First-principles data

| formula | symmetry | theory | remark | lowest optical phonon at the zone centre (negative if imaginary) [cm⁻¹] |
|---|---|---|---|---|
| ScGeIO6 | P312 | DFT-HSE06 | doubtful: two programs disagree under PBEsol | -93.70 |